Computed values

Compound & Space group & Theory & Remark & Result & experiment \\
\hline
orthorhombic Zr$_{2}$Ni$_{3}$ & No. 43 & r²SCAN & - & phonon-limited resistivity at 300 K along the best direction in r2SCAN, with any correction for spin-orbit coupling 81.47 μΩ cm & - \\
monoclinic ScCrAsO$_{6}$ & No. 9 & r²SCAN+U & - & shear modulus 99 GPa; Young's modulus 253 GPa & - \\
(11$\bar{2}$0) rhombohedral YBiSe$_{3}$ surface & No. 160 & r²SCAN & - & surface energy 0.61 J/m² & - \\
Cu2ZnSnTe3Se & P1 & HSE & - & calculated band gap 0.78 eV & - \\
pyrochlore Bi$_{2}$Ti$_{2}$O$_{7}$ & - & HSE & - & formation energy -2.22 eV per atom & - \\
monoclinic Cs$_{2}$GeSe$_{3}$ & No. 12 & DD-RSH-CAM with spin-orbit coupling & - & calculated excess of the least direct gap over the band gap by DD-RSH-CAM 0.10 eV & - \\
orthorhombic Ga$_{2}$AlN$_{3}$ & No. 36 & an optimally tuned hybrid (PBE-based, with a spin-orbit correction) & - & calculated excess of the least direct gap over the band gap, by the optimally tuned hybrid 0.00 eV & - \\
triclinic Na$_{4}$GeO$_{4}$ & No. 2 & a learned potential, at 300 K with vibrations, on a structure that the potential relaxed and DFT didn't & - & volume at 300 K with vibrations by a learned potential 13.63 Å³ per atom & - \\
orthorhombic MgZnS$_{2}$ & No. 33 & r²SCAN with independent particles and HSE06's gap, where absorption reaches 1 per μm & - & photon energy at which absorption reaches 1 per μm 4.00 eV & - \\
ZnGeAsP & I212121 & DD-RSH-CAM with spin-orbit coupling & - & calculated excess of the least direct gap over the band gap by DD-RSH-CAM 0.04 eV & - \\
(10$\bar{1}$) monoclinic Zr$_{6}$Co$_{2}$N surface & No. 12 & r²SCAN & - & surface energy 1.82 J/m² & - \\
wurtzite-derived Zn$_{2}$PN$_{3}$ & - & r²SCAN+rVV10, Reuss's bound at 300 K & - & Reuss bulk modulus at 300 K by r2SCAN with dispersion forces 192.8 GPa & - \\
kagome-staircase Ni$_{3}$V$_{2}$O$_{8}$ & - & Boltzmann equation in r²SCAN+U & - & share of the lattice thermal conductivity that is tunnelling between modes at 300 K by the Boltzmann equation in r2SCAN+U 3.48 %; mean width of the phonons, as a share of their frequency, at 300 K by the Boltzmann equation in r2SCAN+U 1.42 % & - \\
monoclinic LiNb$_{2}$O$_{5}$ & No. 14 & r²SCANh & - & calculated least direct gap 1.05 eV; calculated band gap with spin-orbit coupling 1.01 eV; density 4.88 g/cm³; energy above competing phases 102 meV/atom & - \\
triclinic Cu$_{2}$ZnSiTe$_{2}$S$_{2}$ & No. 1 & r²SCAN & - & net magnetic moment 0.00 μB per atom & - \\
scheelite-type ZrGeO$_{4}$ & - & strained cells' levels (r²SCAN, without spin-orbit coupling) & - & electrons' deformation potential 4.4 eV & - \\
rhombohedral GeSbTe$_{3}$ & No. 148 & HSE & - & calculated least direct gap 0.54 eV & - \\
Bi2SeS2 & Pnma & HSE & - & net magnetic moment 0.00 μB per atom & - \\
monoclinic Co$_{3}$PtTe$_{8}$ & No. 12 & r²SCAN+rVV10 & - & shear modulus 23 GPa; Young's modulus 61 GPa & - \\
rhombohedral LiHoSe$_{2}$ & No. 166 & r²SCAN & 4f moments left out & net magnetic moment 0.00 μB per atom & - \\
chalcopyrite AgInTe$_{2}$ & - & HSE & - & calculated band gap 0.98 eV & band gap 1.0 eV (bulk) \\
monoclinic Cu$_{2}$CdSnTe$_{3}$S & No. 8 & r²SCAN & - & electronic permittivity by r2SCAN 13.40 & - \\
orthorhombic Fe$_{2}$CoAl$_{2}$B$_{2}$ & No. 65 & r²SCAN & - & shear modulus 136 GPa; Young's modulus 331 GPa & - \\
tetragonal AgHg$_{2}$AlS$_{4}$ & No. 82 & r²SCAN & - & shear modulus 18 GPa; Young's modulus 48 GPa & - \\